Computed values

thermal ALD of IrSi on Si-terminated IrSi(011) (axes b < a < c) from Ir(EtCp)(cod), then Si2Cl6, then H2, doses: 10 Pa for 2 s then 100 Pa for 10 s then 100 Pa for 10 s, with 5 s purges, cod: 1,5-cyclooctadiene by a mean-field microkinetic model on rev-vdW-DF2 (worse than guessing on published processes) (remark: this model missed its lab check; growth from the precursor alone may be false; the model has no sink for the precursor's carbon, so any that stays limits growth; no growth of IrSi, with solid C favoured; that may be false, as this functional puts deposition too far uphill; not yet steady) → net per-cycle Ir growth at 300 °C 0.00 atoms/nm², net per-cycle Si growth at 300 °C 0.0059 atoms/nm²
two-step (AB) thermal ALD of Ir on single-crystal Ir(211), A = Ir(CH₂CHCH₂)₃, B = H₂O, doses: 10 Pa for 2 s then 100 Pa for 10 s, with 5 s purges by a mean-field microkinetic model on rev-vdW-DF2 (worse than guessing on published processes) (remark: this model missed its lab check; every site acts as a step edge in the model; the precursor already loosens a ligand as it lands; the model has no sink for the precursor's carbon, so any that stays limits growth; no growth of Ir, with solid C favoured; that may be false, as this functional puts deposition too far uphill) → net per-cycle Ir growth at 200 °C 0.00 atoms/nm²